Simulation summary

Calculations on holes in trigonal MgCdTe2 [P3m1, no. 156] with HSE06 + SOC yield a Seebeck coefficient (1e+18 cm⁻³ doping, 900 K) of 634 μV/K, a Seebeck coefficient (1e+19 cm⁻³ doping, 900 K) of 437 μV/K, a Seebeck coefficient (1e+20 cm⁻³ doping, 900 K) of 249 μV/K and a Seebeck coefficient (1e+21 cm⁻³ doping, 900 K) of 91 μV/K.

With r2SCAN + SOC, we obtain for conduction electrons in cubic SrPtGe [P2_13, no. 198] (remark: The undoped crystal's own electrons and holes change the coefficient by 10 μV/K or more up to 10²¹ per cm³ at 300 K, up to 10²¹ at 600 K and up to 10²¹ at 900 K, and the second set's often at heavier doping and lower temperature too. Those values, of which some even have their sign reversed, hang on the overlap, and on giving electrons and holes the same relaxation time. HSE06 gives these bands no gap) a Seebeck coefficient (1e+18 cm⁻³ doping, 900 K) of 21 μV/K, a Seebeck coefficient (1e+19 cm⁻³ doping, 900 K) of 21 μV/K, a Seebeck coefficient (1e+20 cm⁻³ doping, 900 K) of 21 μV/K and a Seebeck coefficient (1e+21 cm⁻³ doping, 900 K) of 20 μV/K.

With r2SCAN + SOC, we obtain for conduction electrons in α-(UO2)2(C2O4)(OH)2·2H2O (remark: The electrons are so heavy that they may hop rather than move in bands, which the calculation assumes) a Seebeck coefficient (1e+18 cm⁻³ doping, 900 K) of -866 μV/K, a Seebeck coefficient (1e+19 cm⁻³ doping, 900 K) of -668 μV/K, a Seebeck coefficient (1e+20 cm⁻³ doping, 900 K) of -469 μV/K and a Seebeck coefficient (1e+21 cm⁻³ doping, 900 K) of -268 μV/K.

With r2SCAN + SOC, we obtain for conduction electrons in monoclinic Y2MgTe4 [C2/m, no. 12] (remark: The undoped crystal's own electrons and holes change the coefficient by 10 μV/K or more up to 10¹⁸ per cm³ at 900 K, and the second set's often at heavier doping and lower temperature too. Those values hang on the gap, and on giving electrons and holes the same relaxation time. r2SCAN usually makes a gap too narrow. HSE06 gives these bands a gap of 1.25 eV) a Seebeck coefficient (1e+18 cm⁻³ doping, 900 K) of -624 μV/K, a Seebeck coefficient (1e+19 cm⁻³ doping, 900 K) of -526 μV/K, a Seebeck coefficient (1e+20 cm⁻³ doping, 900 K) of -330 μV/K and a Seebeck coefficient (1e+21 cm⁻³ doping, 900 K) of -143 μV/K.